Computed values

InGaZnO4 in a low-density amorphous state at 5.53 g/cm³, Ga atom (bonded to 4 O; 2.84 Å from the defect) at interstitial H (charge +1; as a hydroxyl; nearest metals In at 2.6 Å, In at 2.6 Å, In at 2.7 Å, Ga at 2.8 Å and Ga at 2.8 Å)
functional: r2SCAN meta-GGA
remark: not checked against measurements; a learned potential made the glass; includes a lasting rearrangement of the glass; without the cell's charged background, about 0.2 eV higher per unit of positive charge; with the core hole its sign may differ
initial-state Ga 1s core-level binding energy shift relative to the Ga average in the defect-free film: 0.39 eV
initial-state chemical shift of the Ga 1s XPS binding energy from the same atom's defect-free value: -0.14 eV